Simulation summary

compound  case  method  remark  result
threefold-coordinated Si atom (C_3≡Si•) near the interface of SiO2 on polar 4H-SiC faces  0.8 Å into the 4H-SiC from interface 1, the Si face, (0001), of 4H-SiC against SiO2, total charge 0, reaction: Si-H → bare Si + H in a nearby bond  r2SCAN + transition-state theory with a kT/h prefactor  one path at one site in one model; the bonds that change differ from those named; the reactants have a lower arrangement; a lower spin state wasn't relaxed; the same calculation in HSE06 missed its lab check  log10 of the ZPE-corrected forward rate constant in s⁻¹ at 125 °C -36.0; log10 of the ZPE-corrected forward rate constant in s⁻¹ at 400 °C -15.8
regular Si-N bond near the interface of nitrided SiO2 on Si(001)  1.5 Å into the amorphous SiO2 from interface 1, total charge 0, reaction: Si-N + HF → Si-F + H-N  HISS + transition-state theory with a kT/h prefactor  one path at one site in one model; may include a change elsewhere in the stack; more than one step, with one saddle converged; not checked against measurements  log10 of the ZPE-corrected forward rate constant in s⁻¹ at 125 °C 3.8; log10 of the ZPE-corrected forward rate constant in s⁻¹ at 400 °C 7.8; log10 of the ZPE-corrected reverse rate constant in s⁻¹ at 125 °C -5.8; log10 of the ZPE-corrected reverse rate constant in s⁻¹ at 400 °C 2.1